First-principles data

LDA on r2SCAN+rVV10 geometries run on unsupported 5-cation-layer (111) slab cleaved from ferroelectric o-Hf0.5Zr0.5O2 (Pca21), P ∥ c, alternating Hf/Zr planes, 2 H2O(ads) per face and 1 H⁺ moved (P+ face → P− face) per 45 Å² (remark: not checked against measurements) finished: E_surf (mean of both faces, relative to the crystal and free H2O at 0 K) = 0.22 J/m2, E_rel w.r.t. monoclinic P21/c bulk and H2O(g) at 0 K = 106.3 meV per cation, bulk energy of the parent phase with respect to monoclinic P21/c bulk = 43.3 meV per cation, change in total energy per cell when the adsorbate-free film takes up H2O (negative if stabilizing) = -7.750 eV
PBEsol on r2SCAN+rVV10 geometries run on T-phase (P42/nmc) HfO2 (101) film with 5 layers of metal ions and vacuum on both sides, indexing cell: 3.6 × 3.6 × 5.2 Å, surface substitution: O → 2 F, count on each face: 1 per 45 Å² cell (remark: not checked against measurements; it may have no barrier to the lower form; only metastable) finished: E_surf (mean of both faces, relative to the crystal and free HF and H2O at 0 K) = 0.39 J/m2, E_rel w.r.t. bulk monoclinic P21/c, HF(g) and H2O(g) at 0 K = 242.2 meV per cation, ΔE per O → 2 F exchange vs. the bare slab (HF in, H2O out, negative if favorable) = -2.391 eV, abs. face-to-face vacuum-level offset = 0.00 eV
PBEsol on r2SCAN+rVV10 geometries run on unsupported 3-cation-layer (010) slab cleaved from ferroelectric o-ZrO2 (Pca21), polar axis ∥ c, adsorbate-free (remark: not checked against measurements; it may have no barrier to the lower form; only metastable) finished: E_surf (mean of both faces) = 1.99 J/m2, energy above the bulk monoclinic (P21/c) polymorph = 1161.2 meV per cation, abs. face-to-face vacuum-level offset = 0.30 eV